cesium scandium molybdenum oxide (CsScMo2O8) [P-3m1, #164]
functional: CHGNet 0.3.0 (machine-learned potential)
shear modulus (VRH average): 11.07 GPa
aggregate Young's modulus Y (VRH): 27.35 GPa
C11: 56.23 GPa
C12: 18.14 GPa
C13: 7.14 GPa
C33: 14.63 GPa

ordered Cd0.5Zn0.5S [P-4m2, #115]
functional: DFT (r2SCAN)
shear modulus (VRH average): 24.73 GPa
aggregate Young's modulus Y (VRH): 66.31 GPa
C11: 109.5 GPa
C12: 36.24 GPa
C13: 60.13 GPa

ordered In0.2Ga0.4Al0.4N [R3m, #160]
functional: MACE-MPA-0+D3(BJ) (machine-learned potential)
shear modulus (VRH average): 89.79 GPa
aggregate Young's modulus Y (VRH): 229.4 GPa
C11: 315.8 GPa
C12: 106.1 GPa
C13: 79.20 GPa
C33: 389.2 GPa

MgZnSn2O6 [Cm]
functional: MACE-MPA-0 (machine-learned potential)
shear modulus (VRH average): 29.06 GPa
aggregate Young's modulus Y (VRH): 70.97 GPa
ν_VRH: 0.221
longitudinal wave speed cL in a polycrystal: 3.850 km s⁻¹
transverse sound velocity vt of the polycrystalline aggregate: 2.303 km s⁻¹
elastic Debye temperature θD: 324.2 K